Calculated properties

formula, symmetry, method, remark, ΔE_mix vs. Pmmm Fe3Ir4In and Pmmm Fe3Co4In [meV/atom]
Fe3Co2Ir2In, Pmmm, DFT (PBE), doubtful: it includes the strain energy of another functional's geometry, -12.19